DFT results

According to BLYP, geikielite (magnesium titanate) (space group R-3, rhombohedral) (remark: the highest polar mode's) has a TO phonon frequency at Γ of 675 cm-1.
According to PBE+D3, chalcopyrite zinc tin phosphide (space group I-42d, tetragonal) (remark: the highest polar mode's) has a TO phonon frequency at Γ of 354 cm-1.
According to PBE0, scheelite-type barium molybdate (space group I41/a, tetragonal) (remark: the highest polar mode's) has a TO phonon frequency at Γ of 829 cm-1.
According to PBE0, hübnerite (manganese tungstate) (remark: the highest polar mode's) has a TO phonon frequency at Γ of 879 cm-1.
At the HSE06+D3 level, corundum-type Ta2Mg4O9 (remark: the highest polar mode's) shows a TO phonon frequency at Γ of 793 cm-1.
According to vdW-DF2, B1 lithium fluoride has a TO phonon frequency at Γ of 266 cm-1. Experimentally, it has a zone-centre TO phonon of 318 cm⁻¹ (low temperature).
At the DFT (PBE) level, B4 zinc oxide (remark: the highest polar mode's) shows a TO phonon frequency at Γ of 365 cm-1. Measurements on it find a zone-centre TO phonon of 380 cm⁻¹ (wurtzite, A1, bulk, Raman).
According to DFT (LDA), scheelite strontium tungstate (space group I41/a, tetragonal) (remark: the highest polar mode's) has a TO phonon frequency at Γ of 808 cm-1.
According to HSE06+D3, K3SbS4 (space group Cmc21) (remark: the highest polar mode's) has a TO phonon frequency at Γ of 391 cm-1.
At the BLYP level, LiV3O8 (lithium trivanadate) (space group P21/m, monoclinic) (remark: the highest polar mode's) shows a TO phonon frequency at Γ of 994 cm-1.
According to HSE06+D3, wurtzite AlN (space group P63mc) (remark: the highest polar mode's) has a TO phonon frequency at Γ of 702 cm-1. Measurements on it find a zone-centre TO phonon of 667 cm⁻¹ (wurtzite, E1, whisker, Raman scattering).
At the PBE+D3 level, c-boron nitride shows a TO phonon frequency at Γ of 1046 cm-1. Experiment gives BN (F-43m) a zone-centre TO phonon of 1056 cm⁻¹ (cubic, polycrystal, 300 K, Raman).